Computed values

DFT (PBE) predicts that anatase-type ZrO₂ (110) (7.1 Å slab) has an ionization potential (IP) of 5.66 eV.

DFT (PBEsol) predicts that Ga₂AlPAs₂ (112̄0) (space group P3m1, trigonal) (10.0 Å slab) has an ionization potential (IP) of 5.21 eV.

PBE+D3(BJ) predicts that a two-dimensional structure of CrBr₂ (space group C2/m, monoclinic) (1 ML) (remark: not the ground state) has an ionization potential (IP) of 4.75 eV.

HSE06@PBE predicts that InAlN₂ (112̄0) (space group P3m1, trigonal) (6.6 Å slab) has an ionization potential (IP) of 6.20 eV.

DFT-LDA gives a two-dimensional structure of rhombohedral InSe (1 ML) an ionization potential (IP) of 6.21 eV.

DFT-LDA gives cubic K₂SiF₆ (110) (5.7 Å slab) an ionization potential (IP) of 8.33 eV.

rev-vdW-DF2 gives a sheet of GeSb2S2Te2 (space group R3m) (2 layers) (remark: doubtful) an ionization potential (IP) of 6.41 eV.

r2SCAN+rVV10 gives a sheet of WMoSe2Te2 (space group Pmn21) (1 layer) (remark: doubtful) an ionization potential (IP) of 4.88 eV.